First-principles data

Calculations on Mg₂Ru₂Sn (No. 127) with r2SCAN yield a formation energy from the elements of -0.09 eV/atom. With r2SCAN, we obtain for CsZnAgS2 (Cmme) a formation energy from the elements of -0.93 eV/atom. Calculations on MgLaZn (No. 189) with HSE06 (remark: doubtful: it includes the strain energy of another functional's geometry) yield a formation energy from the elements of -0.29 eV/atom. With HSE06, we obtain for Ba2Ga3Si (P-6m2) (remark: doubtful: it includes the strain energy of another functional's geometry) a formation energy from the elements of -0.50 eV/atom. Calculations on GaAl4AsSb4 (Imm2) with r2SCAN yield a formation energy from the elements of -0.30 eV/atom. Calculations on ordered Hg₀.₇₅Zn₀.₂₅Se₀.₂₅Te₀.₇₅ (No. 25) with PBEsol yield a formation energy from the elements of -0.22 eV/atom. Calculations on AgCuGeSe3 (Cc) with PET-MAD-S 1.6 (machine-learned potential) yield a formation energy from the elements of -0.25 eV/atom. Calculations on Hf₅TaRu₆ (No. 71) with r2SCAN yield a formation energy from the elements of -0.78 eV/atom.